Computed values

In2Ga3P4Sb in R3m, +0.8% biaxial strain in the (0001) plane; r2SCAN; energy relative to the unstrained structure 1.445 meV/atom; mean in-plane stress (negative in compression) 1.182 GPa
CsLiMgS$_{2}$ in No. 119; LAK; conduction-band effective mass 0.47 m_0